Crystal	Symmetry	Theory	Remark	Enthalpy of mixing ΔH_mix from the Pm-3m end members VAu3 and NbAu3 [meV per atom]
Au9NbV2	No. 164	r2SCAN	doubtful: the cell and its end members may not have kept one structure	-21.68
Au9Nb2V	No. 164	HSE06	doubtful: the cell and its end members may not have kept one structure	-76.15